First-principles data

CH3-terminated amorphous SiO2 (4.1 Si-CH3 nm⁻²), C atom (in C5H2F6O2; bonded to O and 2 C, and to C of the surface) of reacted hexafluoroacetylacetone (enol) (turned into C6H5F6O2 (with CH3 from the slab, on Si)), θ = 0.69 nm⁻² by r²SCAN on r²SCAN+rVV10 geometries (remark: one small patch, and a learned potential made the glass; other products may be lower) -> Bader atomic charge q(C) in the electronic ground state 0.58 e, Bader charge of C with the core hole (hole charge included) -0.50 e, screening electrons gained by the adsorbate with the core hole (Bader count, which overstates charge transfer) 0.57
product complex of the gas-phase reaction Si(OCH3)3(CH2CH2CH3) + Si(OH)2(OSiH3)2 → Si(OCH3)2(CH2CH2CH3)(OSi(OH)(OSiH3)2) + CH3OH, singlet; second reactant: a molecular model of a geminal silanol; surface modeled: silica by PBE0-D3(BJ)//ωB97X-D3(BJ) (remark: not checked against measurements) -> ΔH_298 with respect to the isolated reactants -76.5 kJ/mol
reaction As2H4(g) + e⁻ → AsH2AsH⁻(g) + H(g), parent molecule: diarsane by r²SCAN-D4//ωB97X-D3(BJ) (remark: not checked against measurements) -> thermochemical threshold Eth(0 K) 1.51 eV
CpTiCl3* + AlH3* → CpTiCl2* + AlH3Cl* on the Al-terminated γ-TiAl(110) surface by harmonic transition-state theory on rev-vdW-DF2 (remark: this method missed its lab check on barriers; the path may rise further; only an estimate, as no saddle converged; further bonds break past the saddle) -> base-10 logarithm of the per-site forward rate constant in s⁻¹ at 200 °C and unit coverages 8.7, base-10 logarithm of the per-site forward rate constant in s⁻¹ at 300 °C and unit coverages 9.3, base-10 logarithm of the per-site forward rate constant in s⁻¹ at 400 °C and unit coverages 9.8
aqueous Si-O scission with F⁻ as the etching species (Si(OH)3-OSiH3 cluster for SiO2), extra explicit waters: 4, etchant: 1 M, mechanism: associative by ωB97M-V/C-PCM//B3LYP-D4 (remark: this method missed its lab check) -> Gibbs free energy of the reactant complex relative to the separated reactants at 25 °C 1.0 kJ/mol, ΔG_TS1 relative to the sum of the isolated reactants (Si–F bond making, T = 25 °C) 34.5 kJ/mol, Gibbs energy of the addition intermediate at 25 °C measured from the isolated reactants 14.8 kJ/mol, ΔG(isolated reactants → transition state 2) for cleavage of the Si–O bond at 25 °C 51.7 kJ/mol, ΔG of the product complex vs. separated reactants (25 °C) 18.0 kJ/mol
neutral In atom interacting with a neutral La atom in vacuum, lowest state found, referenced to the free atoms by scalar-relativistic Hartree-Fock (remark: not checked against measurements) -> interaction energy ΔE_int at 1.4 Å 66.19 eV, interaction energy ΔE_int at 1.5 Å 47.12 eV, interaction energy ΔE_int at 1.6 Å 33.65 eV, interaction energy ΔE_int at 1.8 Å 17.21 eV, interaction energy ΔE_int at 2 Å 8.844 eV, interaction energy ΔE_int at 2.2 Å 4.436 eV
interstitial O in amorphous In-Ga oxide (In:Ga = 3:1), at a site where it rests at charge 0 as a peroxide ion, with O bonded to In at 2.13 Å, In at 2.32 Å, In at 2.38 Å, and O bonded to In at 2.14 Å, In at 2.15 Å by r2SCAN meta-GGA (remark: a learned potential made the glass; not checked against measurements, and a related check on crystals missed; a single hole may be bound too weakly; one site in one model; includes a lasting rearrangement of the glass) -> (0/-) CTL below the CBM 0.72 eV, (-/2-) CTL below the CBM 0.74 eV, acceptor ionization energy (0/-) 0.55 eV, (-/2-) CTL above the VBM 0.52 eV
amorphous HfO2 with 6.7 F atoms/nm², Cl atom (bonded to Hf of the surface) of reacted MoO2Cl2 (split into ClMoO2 (on Hf and O) and Cl (on Hf)), θ = 0.84 nm⁻² by r²SCAN+rVV10 (remark: one small patch, and a learned potential made the glass; the surface is metastable, as it has a lower form; other products may be lower) -> adsorbate–surface Cl–Hf bond length 2.46 Å, height above the topmost non-hydrogen atom of the adsorbate-free surface -1.2 Å
dissociation of adsorbed Ir(acac)3 into adsorbed Ir(CH3C(O)CC(CH3)O)(acac)2 and adsorbed H on Ir(111), acac: acetylacetonate by harmonic transition-state theory on RPBE//rev-vdW-DF2 (remark: the reactant is unbound in this method, so this means little) -> log10(kf/s⁻¹) at 200 °C 9.0, log10(kf/s⁻¹) at 300 °C 9.8, log10(kf/s⁻¹) at 400 °C 10.4
amorphous InGaZnO4 of low density (5.53 g/cm³), O atom (bonded to 3 In and 1 Zn; 2.64 Å from the defect) at interstitial H (charge -1; as H on metal; nearest metals Ga at 1.6 Å, Zn at 2.0 Å, Ga at 2.6 Å, Zn at 3.1 Å and In at 3.2 Å) by LAK on r²SCAN geometries (remark: such values missed their lab check; a learned potential made the glass; usually not the lowest form at this charge) -> NQCC C_Q for ¹⁷O 2.40 MHz
the gas-phase reaction Se(OSiMe3)2 → Se(OSiMe3) + OSiMe3 by a collision-limit estimate on PBE0-D3(BJ) (remark: not checked against measurements) -> upper-limit estimate of log10(k∞ / s⁻¹) at T = 200 °C -11.4, upper-limit estimate of log10(k∞ / s⁻¹) at T = 300 °C -5.9, upper-limit estimate of log10(k∞ / s⁻¹) at T = 400 °C -2.0
zinc-blende BP [F-43m, #216], point defect F_{P}, neutral, F relaxed off-center by r²SCAN + T-matrix and Boltzmann transport (remark: this method missed its lab check) -> n_defect for a 10% reduction in κL at room temperature 1.6e+18 cm⁻³, n_defect for a 50% reduction in κL at room temperature 2.8e+19 cm⁻³
amorphous Al2O3 with 7.2 OH groups/nm², surface Al atom (bonded to 4 O, and to N of the adsorbate; 1.7 Å below the adsorbate-free surface's top heavy atom) beside intact adsorbed SiMe3(NMe2), θ = 0.90 nm⁻² by PBEsol ΔSCF on r²SCAN+rVV10 geometries (remark: its lab check passed, but had no case like this; one small patch, and a learned potential made the glass; the surface is metastable, as it has a lower form; its calibration, in a metal, may not carry over) -> aluminum 2p3/2 ionisation energy referred to the adsorbate-free surface's vacuum level after calibration against a single measured line 79.60 eV
the gas-phase reaction AlH2(SH) → AlH + H2S by transition-state theory on r²SCAN-D4//PBE0-D3(BJ) (remark: not checked against measurements) -> lg(k∞/s⁻¹) at T = 200 °C -15.3, lg(k∞/s⁻¹) at T = 300 °C -10.2, lg(k∞/s⁻¹) at T = 400 °C -6.6
*CH3C(CH)CH3 → *CH3C(C)CH3 + *H over Ru(0001) by optB88-vdW//rev-vdW-DF2 (remark: not checked against measurements) -> reaction energy E_rxn, non-interacting separate adsorbates -0.50 eV
dissociative ionization of gaseous Y(OH)3 by electron impact to give Y(OH)2 + OH⁺ + 2 e⁻ by r²SCAN-D4//ωB97X-D3(BJ) (remark: not checked against measurements) -> thermochemical threshold Eth(0 K) 18.14 eV